First-principles data

At the r2SCAN meta-GGA level, Ra2Al2O5 (radium aluminum oxide) (Ima2) shows a mean Bader charge (Ra) of 1.58 e, a mean Bader charge (Al) of 2.54 e and a mean Bader charge (O) of -1.65 e.

According to r2SCAN+U, Sr7CaMn3Ti5O24 (Cm) has a mean Bader charge (Sr) of 1.62 e, a mean Bader charge (Ca) of 1.64 e, a mean Bader charge (Mn) of 2.02 e, a mean Bader charge (Ti) of 2.37 e and a mean Bader charge (O) of -1.29 e.

At the r2SCAN meta-GGA level, Tl2RhF8 (C2/m) shows a mean Bader charge (Tl) of 1.72 e, a mean Bader charge (Rh) of 1.74 e and a mean Bader charge (F) of -0.65 e.

According to r2SCAN meta-GGA, lithium thioantimonite (Pna2_1) has a mean Bader charge (Li) of 0.89 e, a mean Bader charge (Sb) of 1.19 e and a mean Bader charge (S) of -1.29 e.

According to r2SCAN+rVV10, InSiTe (R-3m) has a mean Bader charge (In) of 0.63 e, a mean Bader charge (Si) of -0.07 e and a mean Bader charge (Te) of -0.56 e.

At the r2SCAN meta-GGA level, the Mg-Pd-Au compound MgPd4Au (Cmmm) shows a mean Bader charge (Mg) of 1.63 e, a mean Bader charge (Pd) of -0.24 e and a mean Bader charge (Au) of -0.66 e.

At the r2SCAN meta-GGA level, the Pt-Cu-Au compound PtCu5Au4 (P4/mmm) shows a mean Bader charge (Pt) of -0.46 e, a mean Bader charge (Cu) of 0.37 e and a mean Bader charge (Au) of -0.34 e.

At the r2SCAN meta-GGA level, cubic perovskite AgMgF3 shows a mean Bader charge (Ag) of 0.81 e, a mean Bader charge (Mg) of 1.79 e and a mean Bader charge (F) of -0.87 e.